| Crystal | Method | Remark | Reaction energy (electronic) [eV] | Gibbs reaction energy at 200 °C, all gases at 1 bar each [eV] | Gibbs reaction energy at 300 °C, all gases at 1 bar each [eV] | Gibbs reaction energy at 400 °C, all gases at 1 bar each [eV] |
|---|---|---|---|---|---|---|
| reaction CoCp2(g) + 3 Al(C2H5)3(g) → CoAl(s) + 2 AlCp(g) + 6 C2H4(g) + 3 C2H6(g) + 3/2 H2(g) | RPBE//rev-vdW-DF2 | this method missed its lab check, putting depositions too far uphill | 1.92 | -3.77 | -4.83 | -5.86 |